hydroxylated α-cristobalite SiO2(101) with 4.9 single silanols per nm², etch step (*O)2SiF2 + HF(g) + H2O(g) → (*O)SiF3 + *OH + H2O(g) (HF breaking the Si-O back bond, with H2O as the proton's relay; once the site has reacted with 1 HF), 1.63 nm^2 surface supercell
functional: HSE06-D3(BJ)//r2SCAN+rVV10
remark: r2SCAN+rVV10 missed its lab check on barriers; the saddle may be that of another motion
energy barrier from the adsorbed state: 0.88 eV
transition state energy with respect to the separated reactants: -0.35 eV
barrier for the reverse step, starting from the adsorbed products: 0.54 eV
E_a,overall (largest rise from any state to a later one, incl. desorption): 0.96 eV